First-principles data

Crystal & Case & Functional & Remark & Vertical emission energy for radiative capture of an electron by the defect in charge state 0 [eV] \\
\hline
baddeleyite-type HfO$_2$ & nearest-neighbor Ba$_\text{Hf}$–Ta$_\text{Hf}$ pair, net spin 1 μB at charge 0 and 0 μB at charge -1, in a metastable form at charge -1 & r2SCAN & one charge is never the lowest (negative U); such energies were too low in their lab check & 2.39 \\